{"formula": "Cu2 In3 Sn1", "sg": "Fmm2, no. 42", "xc": "r2SCAN, for the best-conducting or the mean polarisation", "energy of the lowest plasmon for the best-conducting or the mean polarisation [eV]": 12.31}